First-principles data

According to DFT (r2SCAN), CsKV2N4 [I-4m2, tetragonal] has a mixing enthalpy with respect to Fd-3m CsVN2 and Fd-3m KVN2 of -4.191 meV/atom.